{"formula": "InRh2Ba", "case": "thin (10-10)-oriented layer, about 12 Å thick (on the ordered crystal's own axes), with Ir for the outermost Rh", "xc": "HSE06", "calculated band gap [eV]": 0.0}
{"formula": "AuMoTi2", "sg": "Fm-3m, No. 225", "case": "neutral antisite Au on the Ti sublattice, 32-atom cell", "xc": "HSE06", "density of states within about 0.4 eV of the Fermi level [states/eV per atom]": 0.595}
{"formula": "Ti2CaO4", "sg": "Cmcm, No. 63", "case": "substitutional Sb on the Ti site, 1 in 12", "xc": "PBEsol", "remark": "doubtful: two programs disagree under PBEsol", "substitution energy [eV]": 6.3}
{"formula": "Au2Pd5Sb(100) surface", "sg": "I4/mmm, No. 139", "case": "6.1 Å film", "xc": "PBEsol", "calculated band gap [eV]": 0.0}